DFT results

PBEsol gives Ga3NSb2 (F222) a density of states within about 0.4 eV of the Fermi energy of 0.284 states/eV per atom.